{"compound": "cleavage of SiH2Cl2* into SiHCl2* and H* on the (100) face of Co/Si-terminated CoSi predosed with 0.6 iPr-dad per square nanometre", "system": "1.56 nm² cell, iPr-dad: 1,4-diisopropyl-1,4-diazabutadiene", "method": "rev-vdW-DF2", "remark": "this method missed its lab check on clean surfaces' barriers; the clean surface's value is doubtful; the clean surface's cell may differ in width", "energy of the transition state less that on the clean surface, both relative to the gas [eV]": -0.27}
{"compound": "reaction Ru(cymene)(tmm)* + O* → Ru(CH2C(CH)CH2)(cymene)* + OH* on Ru(0001) precovered with 7.5 O per nm²", "system": "1.59 nm² cell, cymene: p-cymene, tmm: trimethylenemethane", "method": "optB88-vdW//rev-vdW-DF2", "remark": "the same calculation in rev-vdW-DF2 missed its lab check on clean surfaces' barriers; the clean surface's cell may differ in width", "energy of the transition state less that on the clean surface, both relative to the gas [eV]": 0.42}
{"compound": "the reaction SiCl4* → SiCl3* + Cl* on Ni-terminated δ-Ni2Si(100) (axes b < a < c) precovered with 2.9 CH2CHCH2 per nm²", "system": "1.05 nm² cell", "method": "RPBE//rev-vdW-DF2", "remark": "the layer rearranges into a higher form than its reference, and a lower one may exist; it binds differently on the clean surface; the clean surface's value is doubtful", "energy of the transition state less that on the clean surface, both relative to the gas [eV]": 1.56}
{"compound": "reaction Ti(N(CH3)2)4* → Ti(N(CH3)2)3* + N(CH3)2* on Si-terminated C54-TiSi2(111) precovered with 8.8 Si per nm²", "system": "1.82 nm² cell", "method": "rev-vdW-DF2", "remark": "this method missed its lab check on clean surfaces' barriers; the barrier may be far too high, as the path may not begin at the reactant's lowest pose; the search may have missed a lower arrangement of the layer; the clean surface was searched harder than the layer; it binds differently on the clean surface; the clean surface's cell may differ in width", "energy of the transition state less that on the clean surface, both relative to the gas [eV]": 0.41}
{"compound": "the reaction MoH2Cp2* → MoHCp2* + H* on Si-terminated tetragonal MoSi2(112) precovered with 3.6 N(CH3)2 per nm²", "system": "1.65 nm² cell", "method": "r2SCAN+rVV10//rev-vdW-DF2", "remark": "the same calculation in rev-vdW-DF2 missed its lab check on clean surfaces' barriers; it binds differently on the clean surface", "energy of the transition state less that on the clean surface, both relative to the gas [eV]": 1.10}
{"compound": "reaction Rh(MeCp)(chd)* → Rh(chd)* + (MeCp)* on Rh(111) precovered with 5.7 NH per nm²", "system": "1.57 nm² cell, chd: 1,3-cyclohexadiene", "method": "RPBE//rev-vdW-DF2", "remark": "the barrier may be far too high, as the path may not begin at the reactant's lowest pose; the clean surface's value is doubtful; DFT didn't follow the whole path; it binds differently on the clean surface", "energy of the transition state less that on the clean surface, both relative to the gas [eV]": 1.89}
{"compound": "SiH3CH3* → SiH2CH3* + H*, Ni/Si-terminated NiSi(111), 1.9 acac nm⁻² precoverage", "system": "1.54 nm² cell, acac: acetylacetonate", "method": "optB88-vdW//rev-vdW-DF2", "remark": "the same calculation in rev-vdW-DF2 missed its lab check on clean surfaces' barriers; the clean surface's cell may differ in width; it binds differently on the clean surface", "energy of the transition state less that on the clean surface, both relative to the gas [eV]": -0.06}
{"compound": "H2O2* dissociation to OOH* and H* on the Ir(111) surface at a Cp precoverage of 1.9 nm⁻²", "system": "1.61 nm² cell", "method": "r2SCAN+rVV10//rev-vdW-DF2", "remark": "the same calculation in rev-vdW-DF2 missed its lab check on clean surfaces' barriers; the layer has a lower arrangement that the search missed; the clean surface's cell may differ in width", "energy of the transition state less that on the clean surface, both relative to the gas [eV]": -0.18}
{"compound": "reaction Rh(PF3)* → Rh* + PF3* on Si-terminated MnP-type RhSi(011) (axes b < a < c) precovered with 15.2 Si per nm²", "system": "1.58 nm² cell", "method": "RPBE//rev-vdW-DF2", "remark": "the surface itself rearranges; only an estimate, as no saddle converged; it binds differently on the clean surface", "energy of the transition state less that on the clean surface, both relative to the gas [eV]": -1.20}
{"compound": "bond scission HCHO(a) → HCO(a) + H(a) on Mo(110) with an ethylbenzene adlayer of 1.7 molecules/nm²", "system": "1.75 nm² cell, PhEt: ethylbenzene", "method": "r2SCAN+rVV10//rev-vdW-DF2", "remark": "the same calculation in rev-vdW-DF2 missed its lab check on clean surfaces' barriers; the search may have missed a lower arrangement of the layer; the clean surface's cell may differ in width", "energy of the transition state less that on the clean surface, both relative to the gas [eV]": 0.00}
{"compound": "dissociation of adsorbed Ta(CH3)3Cl2 into adsorbed Ta(CH3)2Cl2 and CH3 on Al-terminated Al3Ta(110) with 17.9 preadsorbed Ta atoms per nm²", "system": "1.4 nm² cell", "method": "r2SCAN+rVV10//rev-vdW-DF2", "remark": "the same calculation in rev-vdW-DF2 missed its lab check on clean surfaces' barriers; it binds differently on the clean surface; DFT didn't follow the whole path; the clean surface's value is doubtful; further bonds break past the saddle", "energy of the transition state less that on the clean surface, both relative to the gas [eV]": -5.81}
{"compound": "reaction Ru(CO)4* → Ru(CO)3* + CO* on Ru/Si-terminated CsCl-type RuSi(110) precovered with 10.3 H per nm²", "system": "0.97 nm² cell", "method": "rev-vdW-DF2", "remark": "this method missed its lab check on clean surfaces' barriers; the layer rearranges into a higher form than its reference, and a lower one may exist; only an estimate, as no saddle converged; the clean surface's value is doubtful", "energy of the transition state less that on the clean surface, both relative to the gas [eV]": 0.24}
{"compound": "SiH3Cl(ads) → SiH2Cl(ads) + H(ads) on Si-terminated TaSi2(10-12), CH3O-precovered at 7.9 nm⁻²", "system": "1.53 nm² cell", "method": "RPBE//rev-vdW-DF2", "remark": "the layer has a lower arrangement that the search missed; the saddle has no imaginary mode on a rigid slab; the surface itself rearranges; the search may have missed a lower arrangement of the layer; may include a further rebuilding of the surface; the saddle is mainly another motion than the bond's breaking", "energy of the transition state less that on the clean surface, both relative to the gas [eV]": 1.24}
{"compound": "reaction AlH3(N(CH3)3)* → AlH2(N(CH3)3)* + H* on Al-terminated RuAl(100) precovered with 2.5 (EtCp) per nm²", "system": "1.61 nm² cell", "method": "optB88-vdW//rev-vdW-DF2", "remark": "the same calculation in rev-vdW-DF2 missed its lab check on clean surfaces' barriers; the layer rearranges into a higher form than its reference, and a lower one may exist; the search may have missed a lower arrangement of the layer; the clean surface's cell may differ in width", "energy of the transition state less that on the clean surface, both relative to the gas [eV]": 1.06}
{"compound": "the reaction CoCp(CO)2* → Co(CO)2* + (Cp)* on Si-terminated CoSi2(111) precovered with 5.4 CH3 per nm²", "system": "1.49 nm² cell", "method": "optB88-vdW//rev-vdW-DF2", "remark": "the same calculation in rev-vdW-DF2 missed its lab check on clean surfaces' barriers; the surface itself rearranges; DFT didn't follow the whole path; the clean surface's value is doubtful", "energy of the transition state less that on the clean surface, both relative to the gas [eV]": -0.53}
{"compound": "elementary step Si2H6* → SiH3SiH2* + H* on the Si-terminated (111) surface of NiSi2 at a preadsorbed Si coverage of 15.6 nm⁻²", "system": "1.15 nm² cell", "method": "rev-vdW-DF2", "remark": "this method missed its lab check on clean surfaces' barriers; it binds differently on the clean surface", "energy of the transition state less that on the clean surface, both relative to the gas [eV]": 0.20}
{"compound": "elementary step Si2H6* → SiH3SiH2* + H* on the Si-terminated (10-12) surface of NbSi2 at a preadsorbed Si coverage of 13.7 nm⁻²", "system": "1.53 nm² cell", "method": "r2SCAN+rVV10//rev-vdW-DF2", "remark": "the same calculation in rev-vdW-DF2 missed its lab check on clean surfaces' barriers; the layer has a lower arrangement that the search missed; it binds differently on the clean surface", "energy of the transition state less that on the clean surface, both relative to the gas [eV]": 1.14}
{"compound": "reaction AlH3(N(CH3)3)* → AlH2(N(CH3)3)* + H* on Al-terminated θ-CuAl2(001) precovered with 21.9 Cu per nm²", "system": "1.46 nm² cell", "method": "r2SCAN+rVV10//rev-vdW-DF2", "remark": "the same calculation in rev-vdW-DF2 missed its lab check on clean surfaces' barriers; the layer has a lower arrangement that the search missed; the surface itself rearranges; counts from the reactant's rearranged layer; the layer is metastable", "energy of the transition state less that on the clean surface, both relative to the gas [eV]": -1.70}
{"compound": "reaction Al(CH3)3* → Al(CH3)2* + CH3* on the Al/Sc termination of Al3Sc(111) precovered by CH3 at 8.6 per nm²", "system": "1.16 nm² cell", "method": "r2SCAN+rVV10//rev-vdW-DF2", "remark": "the same calculation in rev-vdW-DF2 missed its lab check on clean surfaces' barriers; the barrier may be too high, as the path starts above the reactants' lowest state; it binds differently on the clean surface", "energy of the transition state less that on the clean surface, both relative to the gas [eV]": 2.31}
{"compound": "elementary step SiH3Cl* → SiH2Cl* + H* on the Si termination of Mo3Si(110) at 5.9 nm⁻² I precoverage", "system": "1.35 nm² cell", "method": "rev-vdW-DF2", "remark": "this method missed its lab check on clean surfaces' barriers; the layer rearranges into a higher form than its reference, and a lower one may exist; getting through the layer probably has a higher barrier; it binds differently on the clean surface", "energy of the transition state less that on the clean surface, both relative to the gas [eV]": 1.89}